Calculated properties

Task: estimate the r²SCAN result for the (210) surface of BaGe2 in Pnma.
Answer: surface energy 0.46 J/m²